According to DFT-HSE06, Mg replacing Al (Mg_Al) (site 2 of 2) in SrAl₂Te₄ (P4/nbm) (1 in 8) (remark: doubtful: it includes the strain energy of another functional's geometry) has a substitution energy of 0.65 eV. At the r2SCAN+rVV10 level, Pb replacing Zr (Pb_Zr) in 1T-ZrTe₂ (P3̄m1) (25% Pb) shows a DOS near EF (about ±0.4 eV) of 0.505 states/eV per atom.